Computed values

r2SCAN meta-GGA predicts that Sc2SnO5 (No. 36) has an electron band mass of 0.51 m_e.

DFT (PBEsol) gives Pb3MoO6 (No. 148) a hole effective mass (harmonic mean over directions) of 0.527 m_e, a Voigt–Reuss–Hill shear modulus of 16.61 GPa, a Young's modulus E in the Hill approximation of 46.91 GPa, an elastic constant C11 of 114.4 GPa and an elastic constant C12 of 74.70 GPa.